{"compound": "Eu2CaB10O19", "space_group": "C2", "method": "r2SCAN", "energy of formation [eV/atom]": -2.8}